{"formula": "Si", "sg": "Fd-3m", "case": "ordered alloy with O on 1 of 16 Si sites, neutral Si15O cell of symmetry Imm2, in tension along [111], other stresses relaxed", "xc": "r2SCAN", "remark": "the cell distorts with no load, and only one orientation of that was followed", "lateral strain normal to both the tensile axis and [01-1] at 1% elongation [%]": -0.2, "lateral strain normal to both the tensile axis and [01-1] at 2.5% elongation [%]": -0.4, "lateral strain normal to both the tensile axis and [01-1] at 5% elongation [%]": -0.8, "lateral strain normal to both the tensile axis and [01-1] at 7.5% elongation [%]": -1.1, "lateral strain normal to both the tensile axis and [01-1] at 10% elongation [%]": -1.3, "lateral strain normal to both the tensile axis and [01-1] at 12.5% elongation [%]": -1.5}
{"formula": "unsupported (011) nanosheet comprising 8 cationic layers of orthorhombic Pca21-Hf0.5Zr0.5O2", "case": "polar axis c, Hf and Zr in alternate planes, with 1 × (F⁻ added on the positive face and O replaced by F on the negative face) per 37 Å² cell", "xc": "HSE06 on r2SCAN+rVV10 geometries", "remark": "not checked against measurements; rough, as the bare film leaves this phase", "energy change relative to the clean slab per surface charge pair added, with HF uptake and H2O release (negative if favourable) [eV]": -1.802}